Within detailed balance with unit sticking on optB88-vdW//rev-vdW-DF2, Al(CH3)F2/IrAl(110) with mixed Al/Ir termination (remark: the same calculation in rev-vdW-DF2 missed its lab check on binding energies) is found to have a log10 k_des (s⁻¹) at 200 °C of -4.2, a log10 k_des (s⁻¹) at 300 °C of -0.4 and a log10 k_des (s⁻¹) at 400 °C of 2.3.
HfCl4 adsorbed on a full inhibitor layer of 1,2,4-triazole (bound by triazole + OH* → C2H2N3* + H2O; 3.4 per nm²), less one molecule per cell, on amorphous SiO2 surface with an OH density of 4.1 nm⁻² (surface cell area 1.45 nm²) was studied in transition-state theory on rev-vdW-DF2//r²SCAN+rVV10 (remark: not checked against measurements; one patch of a glass that a learned potential made; the slab has a lower form; with estimated vibrations), where its Arrhenius activation energy E_a,des for desorption of the intact molecule, T = 250 °C equals 1.44 eV, its log10 k_des (k_des in s⁻¹) for desorption of the intact molecule at 150 °C equals 1.4, its log10 k_des (k_des in s⁻¹) for desorption of the intact molecule at 250 °C equals 4.7 and its log10 k_des (k_des in s⁻¹) for desorption of the intact molecule at 350 °C equals 7.0.
Within ωB97M-V//r²SCAN+rVV10, the reaction [C6H6N]* + HfI4 → I* + [C6H6N]HfI3 at a full inhibitor layer of aniline (bound by aniline + OH* → C6H6N* + H2O; 4.2 per nm²), less one molecule per cell, on amorphous HfO2 surface with an OH density of 6.7 nm⁻² (surface cell area 1.19 nm²) (remark: not checked against measurements; one patch of a glass that a learned potential made) is found to have a reaction energy to the fully separated products, referenced to the separated reactants of 0.02 eV.
An O vacancy holding one H (charge 0; as H on metal; the missing O was bonded to 2 Ga and 1 Zn; nearest metals Zn at 1.7 Å, Ga at 1.7 Å, Ga at 2.7 Å, Ga at 3.6 Å and In at 3.8 Å) in InGaZnO4 (amorphous, low density, 4.75 g/cm³) was studied in r2SCAN (remark: not checked against measurements; a learned potential made the glass; it may ionize in a larger cell; this form is never the stable one in HSE06), where its rms width of the whole ESR spectrum from In, Ga and H hyperfine coupling equals 93.0 mT, its rms width of the whole ESR spectrum from In, Ga and H hyperfine coupling with the dominant nucleus omitted equals 54.9 mT and its participation ratio (PR) of the spin density as a fraction of a roughly 170-atom cell equals 0.048.
Within transition-state theory on HSE06-D3(BJ)//r²SCAN+rVV10, the reaction H(g) + Cl* → HCl(g) (abstraction by a radical) at a surface Ge atom on Cl-terminated Ge(110) (1.36 nm² supercell) (remark: r2SCAN+rVV10 missed its lab check on barriers; includes the strain of a crowded layer) is found to have a decadic logarithm of the rate per available site in 1/s, from the gas phase over the barrier, at 1 Torr and 300 °C of 5.3 and a decadic logarithm of the rate per available site in 1/s, from the gas phase over the barrier, at 1 Torr and 400 °C of 5.5.
Within scalar-relativistic Hartree-Fock, a neutral B atom interacting with a neutral Sc atom in vacuum (lowest state found, impact parameter b = 0, vs. E_cm) (remark: not checked against measurements) is found to have an internuclear separation at closest approach for E = 1000 eV of 0.3051 Å and an internuclear separation at closest approach for E = 3000 eV of 0.1795 Å.
Within r²SCAN+rVV10, initially bare amorphous Al2O3, after adsorbing 9.9 HF per nm² (1.11 nm² cell) (remark: a rebuilt layer, which a real surface needn't reach; one patch of a glass that a learned potential made; the slab may be too thin) is found to have a mean Bader charge before the modification, lifted surface Al bonded to 2 F of the added atoms of 2.57 e, a post-modification mean Bader charge, lifted surface Al bonded to 2 added F of 2.62 e, an average pre-modification Al–O bond distance over the unbroken backbonds of lifted surface Al coordinated to 2 added F of 1.732 Å and a mean intact Al–O back-bond length after modification for a raised surface Al atom bound to 2 added F of 1.879 Å.
the gas-phase ion-pair formation e⁻ + AlCpH2 → AlCpH⁺ + H⁻ + e⁻ was studied in ωB97M-V//ωB97X-D3(BJ) (remark: not checked against measurements), where its 0 K thermochemical threshold energy equals 7.87 eV.